Simulation summary

According to r2SCAN, from the optical spectrum, hexagonal TaMn2 (P63/mmc) has a plasma energy of the free electrons of 2.07 eV.
At the r2SCAN, from the optical spectrum level, cubic Ca3NdO4 (Pm-3m) shows a plasma energy of the free electrons of 4.13 eV.
According to r2SCAN, from the optical spectrum, trigonal La4Ti2W7O27 (P321) (wavelength: 633, thickness: 10) has a plasma energy of the free electrons of 2.77 eV.
According to r2SCAN, from the optical spectrum, hexagonal La5Sb3 (P63/mcm) (wavelength: 555, thickness: 10) has a plasma energy of the free electrons of 2.38 eV.
At the r2SCAN, from the optical spectrum level, cubic Cu4ZnGa4Al3 (P-43m) shows a plasma energy of the free electrons of 7.93 eV.
According to r2SCAN, from the optical spectrum, cubic Hf3ON3 (Pm-3m) has a plasma energy of the free electrons of 5.29 eV.
At the r2SCAN, from the optical spectrum level, Ca2YS3 (P-3m1) shows a plasma energy of the free electrons of 3.42 eV.
At the r2SCAN, from the optical spectrum level, cubic Sc19Zr8N26 (Fm-3m) shows a plasma energy of the free electrons of 4.37 eV.
According to r2SCAN, from the optical spectrum, monoclinic CaY2S3 (C2/m) has a plasma energy of the free electrons of 4.63 eV.
According to r2SCAN, from the optical spectrum, Th6AsS4 (C2/m) has a plasma energy of the free electrons of 2.77 eV.
According to r2SCAN+rVV10, from the optical spectrum, Y15Bi4Mg5AsSe15 (R-3m) has a plasma energy of the free electrons of 3.19 eV.
According to r2SCAN, from the optical spectrum, tetragonal SrCa2LaIr (P4/mmm) has a plasma energy of the free electrons of 3.01 eV.
According to r2SCAN, from the optical spectrum, cubic YMg3Hf12C4N12 (Im-3m) has a plasma energy of the free electrons of 4.87 eV.
At the r2SCAN, from the optical spectrum level, LaNb3O8 (Pmma) (wavelength: 633, thickness: 10) shows a plasma energy of the free electrons of 2.12 eV.
At the r2SCAN, from the optical spectrum level, orthorhombic CaSc3O2N2 (Cmmm) shows a plasma energy of the free electrons of 4.46 eV.
According to r2SCAN+rVV10, from the optical spectrum, trigonal InGaHf3N3SeBr (P-3) (wavelength: 633, thickness: 10) has a plasma energy of the free electrons of 3.73 eV.
At the r2SCAN+rVV10, from the optical spectrum level, trigonal PbBi3Te2 (P-3m1) shows a plasma energy of the free electrons of 6.08 eV.
According to r2SCAN, from the optical spectrum, trigonal BaSr2Hf6N9 (P-31m) has a plasma energy of the free electrons of 4.81 eV.
At the r2SCAN, from the optical spectrum level, trigonal Cs14Rb4O7 (P-3) (wavelength: 633, thickness: 10) shows a plasma energy of the free electrons of 1.77 eV.
According to r2SCAN, from the optical spectrum, rhombohedral LaNiO3 has a plasma energy of the free electrons of 3.02 eV.
According to r2SCAN, from the optical spectrum, orthorhombic Rb3Au4 (Cmcm) has a plasma energy of the free electrons of 3.16 eV.
At the r2SCAN, from the optical spectrum level, Tb2Au2Sn (P4/mbm) shows a plasma energy of the free electrons of 4.34 eV.
According to r2SCAN+rVV10, from the optical spectrum, orthorhombic Pt3S2 (Cmmm) has a plasma energy of the free electrons of 4.43 eV.
According to r2SCAN, from the optical spectrum, cubic Hf4CN3 (Pm-3m) has a plasma energy of the free electrons of 7.52 eV.